First-principles data

Formula & Space group & System & Functional & Remark & Magnetization M [μB per atom] & lab value \\
\hline
MnSnO3 & R3c & - & GGA-PBEsol & not the ground state & 1.0 & - \\
Pd3Co2NiSi3 & Pm & on the lattice of Pd3Pt2NiSi3 & DFT-LDA & - & 0.1 & - \\
MnFePd3Ni3 & P-4m2 & - & vdW-DF2 & - & 1.2 & - \\
MnGeO2 & P4mm & - & rev-vdW-DF2 & - & 0.9 & - \\
ScVMnOs & F-43m & - & r2SCAN meta-GGA & doubtful & 0.4 & - \\
CaMn4Al8 & I4/mmm & - & GGA-PBE & - & 0.0 & - \\
BiCrO3 & R32 & -3% uniaxial strain along [0001] & PBE+U & - & 0.6 & unstrained BiCrO3 (C2/c): saturation moment per atom = 0.01 μB (in a saturating field, approximate weak net moment of antiferromagnet, below 120 K) \\
CuNiInF6 & P42nm & - & r2SCAN meta-GGA & - & 0.2 & - \\